DFT results

Calculations on SiF(CH<sub>3</sub>)<sub>3</sub>_ads on molybdenum (110) with detailed balance with unit sticking on rev-vdW-DF2 (remark: this method missed its lab check on binding energies) yield a log10 of the desorption rate constant in s⁻¹ (200 °C) of 10.5, a log10 of the desorption rate constant in s⁻¹ (300 °C) of 11.4 and a log10 of the desorption rate constant in s⁻¹ (400 °C) of 11.9.